Task: estimate the HSE06 result for a (11-20) slab of hexagonal perovskite CoRbCl3 (6.9 Å film).
Answer: magnetic moment per atom 0.60 μB/atom

Q: What does r²SCAN+D3(BJ) give for Sb substituting for Se (site 2 of 3) in TaWSSe3 (P-3m1) (1 in 18)?
A: The average DOS within approximately ±0.4 eV of the Fermi level is 0.348 states/eV per atom.

Q: What does vdW-DF-C09 give for NbWV2S8 (niobium tungsten vanadium sulfide) (No. 156)?
A: The average DOS within approximately ±0.4 eV of the Fermi level is 0.451 states/eV per atom, the spin polarization near EF is -14.85 % and the largest local spin magnetic moment μ_spin is 0.774 Bohr magnetons.

In experiments on undoped NbYO4 (C2/c), the optical gap is 4.4 eV (luminescence excitation spectrum).
Task: estimate the HSE06 result for the Sr_Y defect in fergusonite NbYO4 (No. 15) (1 in 8) (remark: doubtful: the k-mesh, or the interpolation on it, may be too coarse).
Answer: computed widest DOS gap near the Fermi level EF 5.184 eV